{"compound": "K2OsBr4Cl2", "space_group": "C2/m, #12", "method": "r2SCAN+rVV10", "Néel transition temperature [K]": 67, "mean-field estimate of the ordering temperature [K]": 88, "Θ_CW [K]": -88, "width of the magnon spectrum [meV]": 23, "speed of the fastest magnons [km s⁻¹]": 16, "lowest spin-wave speed c_min [km s⁻¹]": 12}
{"compound": "V5Cu4Si4", "space_group": "I4/m, #87", "method": "r²SCAN", "Néel transition temperature [K]": 44, "mean-field estimate of the ordering temperature [K]": 70, "Θ_CW [K]": 2.3, "width of the magnon spectrum [meV]": 123}